{"compound": "BSb", "system": "two-dimensional crystal, under an in-plane biaxial strain of +2%", "method": "r²SCAN", "strain energy per atom [meV per atom]": 18.09, "mean normal membrane stress (tension positive) [N/m]": 2.441}
{"compound": "ordered In0.5Ga0.5AlO3", "space_group": "Cm", "system": "(100)-plane biaxial strain: +3%", "method": "SevenNet-l3i5 (machine-learned potential)", "strain energy per atom [meV per atom]": 15.24, "average in-plane stress (tensile positive) [GPa]": 7.130}
{"compound": "ordered CdS0.25Se0.5Te0.25", "space_group": "P3m1", "system": "(0001)-plane biaxial strain: -1.5%", "method": "r²SCAN", "strain energy per atom [meV per atom]": 3.831, "average in-plane stress (tensile positive) [GPa]": -1.258}
{"compound": "Mo2STe3", "space_group": "P3m1", "system": "+2% biaxial strain in the (0001) plane", "method": "rev-vdW-DF2", "remark": "doubtful", "strain energy per atom [meV per atom]": 9.204}
{"compound": "ordered Hf0.25Zr0.75O2", "space_group": "P-4m2", "system": "applied [001]–[110] shear of +6.75%", "method": "GGA-PBE", "strain energy per atom [meV per atom]": 1.924, "shear stress [GPa]": 1.012}
{"compound": "orthorhombic CaTiO3", "space_group": "Pnma", "system": "(001)-plane biaxial strain: -1%", "method": "SevenNet-l3i5 (machine-learned potential)", "strain energy per atom [meV per atom]": 2.171, "average in-plane stress (tensile positive) [GPa]": -3.045}
{"compound": "ordered Si0.375Ge0.625", "space_group": "Pmm2", "system": "(100)-plane biaxial strain: -1.5%", "method": "Tersoff (force field)", "strain energy per atom [meV per atom]": 5.869, "average in-plane stress (tensile positive) [GPa]": -2.975}
{"compound": "PbSn4S5", "space_group": "I4/mmm", "system": "(001)-plane biaxial strain: +0.8%", "method": "WC", "strain energy per atom [meV per atom]": 1.639, "average in-plane stress (tensile positive) [GPa]": 1.284}